Computed values

At the HLE17 level, Se incorporated on the Ga sublattice in hexagonal GaYO3 in P63cm, no. 185 (1-in-6 replacement) shows a calculated energy gap between occupied and unoccupied states of 1.096 eV.
At the r²SCAN level, the KRbSb2S4 (100) surface in C2, no. 5 (thickness t = 11.4 Å) shows an EA of 3.0 eV.
According to r²SCAN, Ga2Pt4Ca3 in C2/m, no. 12 (remark: doubtful) has a DOS within ~0.2 eV of E_F of 0.440 states/eV per atom.
According to GGA-PBEsol, Zn incorporated on the Ga sublattice (site 1 of 3) in AlGa3N3P in Pm, no. 6 (1-in-12 replacement) (remark: doubtful) has a net spin magnetic moment per cell of 0.259 μB and a maximum atom-resolved spin moment of 0.035 μB.
At the GGA-PBEsol level, the ZnPt3Ti2 (100) surface in C2/m, no. 12 (thickness t = 12.3 Å) shows a work function φ of 4.2 eV.
According to DFT-LDA, the CuPtNb (11-20) surface in P-6m2, no. 187 (thickness t = 6.5 Å) has a calculated energy gap of 0.0 eV.
At the HISS level, the (001) surface of NiBi2 in Pa-3 (9.7 Å film) shows a work function φ of 4.1 eV.
According to SevenNet-0 (machine-learned potential), Ta incorporated on the Ti sublattice in PtCoWTi in Pmmm, no. 47 (1-in-8 replacement) (remark: doubtful: it relaxed to a cell whose proportions differ from the given one's by over 8%) has an energy of substitution of 0.6 eV.
According to r²SCAN, AlGa2Sc4BN8 in P1, no. 1 has a density ρ of 4.443 g/cc, an avg. NN distance r_NN of 1.864 Å, a lattice parameter a of 5.548 Å, a unit cell dimension b of 5.993 Å, a length of lattice vector c of 6.149 Å and a mean nearest-neighbour (NN) distance of aluminum for a coordination number of 6 of 2.222 Å.
At the sX-LDA level, a nanosheet of TaScS4 in P2/m, no. 10 (number of layers: 1) shows a calculated energy gap of 0.4 eV.
At the r²SCAN level, the Zn4CuAu2 (0001) surface in R-3m, no. 166 (thickness t = 20.4 Å) (remark: doubtful) shows a work function φ of 4.2 eV.
According to SCAN+rVV10, the Sn2YMg (100) surface in I4/mmm, no. 139 (thickness t = 4.5 Å) has a work function φ of 3.3 eV.